First-principles data

- Ca₃Au₂Bi₂ (space group Cmmm), gap: HSE06, wavelength: 248, period: 100, width: 30, height: 150: PBEsol, with independent particles film's refractive index n at 248 nm 1.35, film's extinction coefficient k at 248 nm 1.98
- rhombohedral Al₄C₃, gap: G0W0, wavelength: 248, period: 100, width: 30, height: 150: r2SCAN with the gap of G0W0@r2SCAN, with independent particles film's refractive index n at 248 nm 3.69, film's extinction coefficient k at 248 nm 0.58
- RuSbO4 (space group I41md), gap: own, wavelength: 248, period: 100, width: 30, height: 150: r2SCAN, with independent particles film's refractive index n at 248 nm 2.35, film's extinction coefficient k at 248 nm 0.68
- Ba₂CuO₃ (space group Immm), gap: G0W0, wavelength: 248, period: 100, width: 30, height: 150: r2SCAN+rVV10 with the gap of VASP's G0W0@r2SCAN, with independent particles film's refractive index n at 248 nm 2.26, film's extinction coefficient k at 248 nm 0.70
- chalcopyrite LiGaTe₂ (space group I4̄2d), gap: HSE06, wavelength: 248, period: 100, width: 30, height: 100: r2SCAN with the gap of HSE06, with independent particles film's refractive index n at 248 nm 2.76, film's extinction coefficient k at 248 nm 1.57
- LiRuO₂ (space group C2/m), gap: own, wavelength: 248, period: 100, width: 30, height: 150: r2SCAN, with independent particles film's refractive index n at 248 nm 2.62, film's extinction coefficient k at 248 nm 0.32